formula & symmetry & case & method & result \\
\hline
C5 Nb1 Ta3 Ti1 & Imm2 & (010)-oriented surface, 4.4 Å thin film & DFT-PBE & average nearest-neighbor distance 2.141 Å; separation of the film's two opposite outermost atomic planes 2.312 Å; minimum interatomic distance 2.109 Å \\
Ge1 Ni1 Pt1 Si1 & Pmc2₁ & (010)-oriented surface, 17.7 Å thin film & DFT-PBEsol & average nearest-neighbor distance 2.338 Å; separation of the film's two opposite outermost atomic planes 16.16 Å; minimum interatomic distance 2.292 Å \\
thortveitite (scandium pyrosilicate) & C2/m & (110)-oriented surface, 10.3 Å thin film & DFT-PBE & average nearest-neighbor distance 1.721 Å; separation of the film's two opposite outermost atomic planes 9.325 Å; minimum interatomic distance 1.622 Å \\
Nb2SnS & Imm2 & (010) surface, 7.1 Å film & DFT-PBEsol & average nearest-neighbor distance 2.547 Å; separation of the film's two opposite outermost atomic planes 5.990 Å; minimum interatomic distance 2.414 Å \\
elemental bismuth-I & - & (112̄0)-oriented surface, 4.5 Å thin film & DFT-PBEsol & average nearest-neighbor distance 3.022 Å; separation of the film's two opposite outermost atomic planes 1.925 Å; minimum interatomic distance 3.022 Å \\
O1 Sb2 Te2 & C2/m & 2D slab, 2 monolayers & PBE+D3(BJ) & average nearest-neighbor distance 2.509 Å; vertical distance between the top and bottom atoms 9.968 Å; mean spacing of neighbouring layers 5.717 Å \\